a-InGaZnO4 at a low density of 5.24 g/cm³, In atom (bonded to 6 O at 2.11 to 2.44 Å), defect-free, quenched sample 4 / HSE06 on r2SCAN geometries (remark: such values missed their lab check, which had only other elements; a learned potential made the glass) / quadrupole coupling C_Q of ¹¹⁵In 223 MHz